Computed values

* MgO [Fm-3m, cubic], Na(Mg)–F(O): r²SCAN lowest energy found relative to the nearest-neighbour configuration for defects 3.64 Å apart in charge state 0 0.44 eV, lowest energy found relative to the nearest-neighbour configuration for defects 4.7 Å apart in charge state 0 0.38 eV